Simulation summary

AlVO2(OH)2 (C2/m), temperature: 300, mass of: Al, mass: 52.0 | Boltzmann equation in r2SCAN+rVV10, with Al's mass set to 52 (remark: without scattering by spins) | mean lattice thermal conductivity at 300 K by the Boltzmann equation in r2SCAN, with one element's mass changed 46.41 W/(m K) | lattice thermal conductivity in its best direction at 300 K by the Boltzmann equation in r2SCAN, with one element's mass changed 56.65 W/(m K) | lattice thermal conductivity in its worst direction at 300 K by the Boltzmann equation in r2SCAN, with one element's mass changed 26.76 W/(m K) | ratio of the best direction's lattice thermal conductivity to the worst's at 300 K by the Boltzmann equation in r2SCAN, with one element's mass changed 2.12 | mean lattice thermal conductivity with one isotope of each element at 300 K by the Boltzmann equation in r2SCAN, with one element's mass changed 46.47 W/(m K) | lattice thermal conductivity along a at 300 K by the Boltzmann equation in r2SCAN, with one element's mass changed 27.83 W/(m K)
LiSbO2 (P21/c) | hybrid DFT (HSE06) | calculated band gap 3.77 eV
Ga7Te10 (R32), temperature: 300 | r2SCAN+rVV10 | lattice thermal conductivity along c at 300 K by the Boltzmann equation in r2SCAN 1.57 W/(m K)
Al2SiO5 (I41/amd) | DFT (PBEsol) | energy of formation -2.99 eV/atom; vs experimental value: Al2SiO5 (phase not stated): formation enthalpy -3.358 eV/atom (298 K)
DyNiSb2 (P4/nmm), (201) surface, nonmagnetic calculation | DFT (r2SCAN) | surface energy 0.84 J/m2
BiRhTe (P213) | r2SCAN+rVV10 | density 10.45 g/cm³ | energy above competing phases -80 meV/atom | cohesive energy 4.06 eV/atom; vs experimental value: BiRhTe (pyrite type): density 10.61 g/cm³ (298 K, X-ray density)
RbYHf2O6 (P2/m) | r2SCAN0 | static permittivity 11.0
HgZn2Be7Te10 (C2), (10-1) surface | r2SCAN+rVV10 | surface energy 0.48 J/m2